Crystal  Symmetry  System  Theory  Result
Sc4Bi2PSe  P4/mmm  -  PBEsol  elastic constant C33 180.5 GPa; elastic constant C44 30.06 GPa; Poisson's ratio (Hill) 0.260; longitudinal acoustic velocity (polycrystalline average) 4.600 km s⁻¹; transverse sound velocity vt of the polycrystalline aggregate 2.618 km s⁻¹; Debye temperature from elastic constants 306.1 K
Pt6HfGe4  P-6m2  -  r2SCAN  elastic constant C33 225.7 GPa; elastic constant C44 49.88 GPa; Poisson's ratio (Hill) 0.389; longitudinal acoustic velocity (polycrystalline average) 3.855 km s⁻¹; transverse sound velocity vt of the polycrystalline aggregate 1.642 km s⁻¹; Debye temperature from elastic constants 217.4 K
Cd4MnSe4Te  I-4  -  r2SCAN  elastic constant C33 60.35 GPa; elastic constant C44 21.54 GPa; largest local spin magnetic moment μ_spin 4.453 μ_B; Poisson's ratio (Hill) 0.362; longitudinal acoustic velocity (polycrystalline average) 3.584 km s⁻¹; transverse sound velocity vt of the polycrystalline aggregate 1.667 km s⁻¹
Ti2Pb2O5  P4/mmm  -  PBEsol  elastic constant C33 106.8 GPa; elastic constant C44 41.80 GPa; Poisson's ratio (Hill) 0.294; longitudinal acoustic velocity (polycrystalline average) 4.925 km s⁻¹; transverse sound velocity vt of the polycrystalline aggregate 2.659 km s⁻¹; Debye temperature from elastic constants 370.1 K
BSe  R3m  -  r2SCAN+rVV10  elastic constant C33 34.28 GPa; elastic constant C44 9.59 GPa; Poisson's ratio (Hill) 0.199
Sc4CP2  I4/mmm  -  PBEsol  elastic constant C33 240.3 GPa; elastic constant C44 38.42 GPa; Poisson's ratio (Hill) 0.267; longitudinal acoustic velocity (polycrystalline average) 7.274 km s⁻¹; transverse sound velocity vt of the polycrystalline aggregate 4.100 km s⁻¹; Debye temperature from elastic constants 525.4 K
Ir6AgPt  P4/mmm  -  PBEsol  elastic constant C33 470.3 GPa; elastic constant C44 164.2 GPa; Poisson's ratio (Hill) 0.310; longitudinal acoustic velocity (polycrystalline average) 4.967 km s⁻¹; transverse sound velocity vt of the polycrystalline aggregate 2.605 km s⁻¹; Debye temperature from elastic constants 356.1 K
Bi2Sr3Se4Te2  R-3m  in the Sr3Bi2S4Te2 lattice  rVV10  elastic constant C33 81.01 GPa; elastic constant C44 44.64 GPa; Poisson's ratio (Hill) 0.286
Mo3Ir2Ni  P-6m2  -  PBEsol  elastic constant C33 530.0 GPa; elastic constant C44 140.9 GPa; Poisson's ratio (Hill) 0.325; longitudinal acoustic velocity (polycrystalline average) 5.667 km s⁻¹; transverse sound velocity vt of the polycrystalline aggregate 2.886 km s⁻¹; Debye temperature from elastic constants 398.9 K
La2RhCd4Ge2  I4/mmm  -  PBEsol  elastic constant C33 110.0 GPa; elastic constant C44 32.51 GPa; Poisson's ratio (Hill) 0.292; longitudinal acoustic velocity (polycrystalline average) 3.903 km s⁻¹; transverse sound velocity vt of the polycrystalline aggregate 2.116 km s⁻¹; Debye temperature from elastic constants 246.3 K
SnY2ZnN4  I-42m  -  PBEsol  elastic constant C33 141.5 GPa; elastic constant C44 36.37 GPa; Poisson's ratio (Hill) 0.383; longitudinal acoustic velocity (polycrystalline average) 5.414 km s⁻¹; transverse sound velocity vt of the polycrystalline aggregate 2.357 km s⁻¹; Debye temperature from elastic constants 317.6 K
AlB2-type Ga2Ba  -  -  PBEsol  elastic constant C33 69.44 GPa; elastic constant C44 25.58 GPa; Poisson's ratio (Hill) 0.228; longitudinal acoustic velocity (polycrystalline average) 3.747 km s⁻¹; transverse sound velocity vt of the polycrystalline aggregate 2.225 km s⁻¹; Debye temperature from elastic constants 242.2 K